With r²SCAN, we obtain for zinc titanium nitride (space group I-42d) a formation energy of -1.09 eV/atom.
Calculations on Co<sub>2</sub>Al<sub>2</sub>Ge (space group P-3m1) with r²SCAN yield a density of states within about 0.2 eV of the Fermi level of 0.606 states/eV per atom, a Drude plasma energy (mean over directions) of 4.842 eV, a Drude plasma energy (in the basal plane) of 5.281 eV, a Drude plasma energy (along c) of 3.814 eV, a resistivity times mean free path, ρλ (mean over directions) of 10.18 10⁻¹⁶ Ω m² and a resistivity times mean free path, ρλ (in the basal plane) of 8.529 10⁻¹⁶ Ω m².
With PBEsol, we obtain for ScPdGe (space group P-62m) (at the lattice parameters of TiPdGe) a mean distance to the nearest neighbour of 2.551 Å and a mean distance from the Sc site to its 11 nearest neighbours of 2.844 Å.
Calculations on TiZr<sub>3</sub>Nb<sub>2</sub>N<sub>6</sub> (space group P-6m2) with r²SCAN yield a resistivity from phonons at 300 K (in the basal plane) of 96.00 μΩ cm, a resistivity from phonons at 300 K (along c) of 30.01 μΩ cm, an electron-phonon coupling constant λ of 0.614 and an electrons' mean free path at 300 K of 3.138 nm.
With SOGGA, we obtain for CsNdS<sub>2</sub> (space group P6<sub>3</sub>/mmc) (2 GPa) a volume of 27.9 Å³/atom.
Calculations on ScInAlN<sub>3</sub> (space group P3m1) with PBEsol on HSE06 bands+SOC yield an electron mobility at 300 K (mean over directions) of 182.5 cm²/(V s), an electron mobility at 300 K (in the basal plane) of 191.0 cm²/(V s), an electron mobility at 300 K (along c) of 165.6 cm²/(V s), an electron mobility at 300 K (in the strained plane, on average) of 191.0 cm²/(V s), an electron mobility at 300 K (normal to the strained plane) of 165.6 cm²/(V s) and a hole mobility at 300 K (mean over directions) of 86.29 cm²/(V s).
With DD-RSH-CAM, we obtain for ordered Al<sub>0.5</sub>Ga<sub>0.5</sub>Sb (space group P-4m2) a calculated band gap of 1.07 eV.
With r²SCAN+D3(BJ)-ATM+SOC, we obtain for CsLaSeTe (space group R3m) a hole mass (harmonic mean over directions) of 0.586 m_e.